First-principles data

r2SCAN+U run on trigonal BaMnAsO6 (space group P312, no. 149), at 600 K finished: third-order force as a percentage of the second-order force for classical thermal displacements = 24, 4ph percentage of the scattering rate of heat-carrying modes = 10, tunnelling contribution as a percentage of thermal conductivity = 17
r2SCAN+rVV10 run on tetragonal NdTeCl (space group P4/nmm, no. 129), at 300 K finished: third-order force as a percentage of the second-order force for classical thermal displacements = 16, 4ph percentage of the scattering rate of heat-carrying modes = 7, tunnelling contribution as a percentage of thermal conductivity = 3
r2SCAN+U run on tetragonal KCoO2 (space group P4/nmm, no. 129), at 600 K finished: third-order force as a percentage of the second-order force for classical thermal displacements = 28, 4ph percentage of the scattering rate of heat-carrying modes = 20, tunnelling contribution as a percentage of thermal conductivity = 8
DFT (r2SCAN) run on monoclinic Cd2P3Cl (space group C2/c, no. 15), at 300 K finished: third-order force as a percentage of the second-order force for classical thermal displacements = 17, 4ph percentage of the scattering rate of heat-carrying modes = 23, tunnelling contribution as a percentage of thermal conductivity = 6
DFT (r2SCAN) run on rhombohedral NaCd2Zn2P3 (space group R-3m, no. 166), at 300 K finished: third-order force as a percentage of the second-order force for classical thermal displacements = 25, 4ph percentage of the scattering rate of heat-carrying modes = 14, tunnelling contribution as a percentage of thermal conductivity = 5
r2SCAN+U run on layered LiCrO2, at 300 K finished: third-order force as a percentage of the second-order force for classical thermal displacements = 15, 4ph percentage of the scattering rate of heat-carrying modes = 21, tunnelling contribution as a percentage of thermal conductivity = 2
r2SCAN+U run on monoclinic CuMnO2 (space group C2/m, no. 12), at 300 K finished: third-order force as a percentage of the second-order force for classical thermal displacements = 18, 4ph percentage of the scattering rate of heat-carrying modes = 13, tunnelling contribution as a percentage of thermal conductivity = 1
DFT (r2SCAN) run on orthorhombic Y2PdO4 (space group Pbca, no. 61), at 600 K finished: third-order force as a percentage of the second-order force for classical thermal displacements = 22, 4ph percentage of the scattering rate of heat-carrying modes = 15, tunnelling contribution as a percentage of thermal conductivity = 16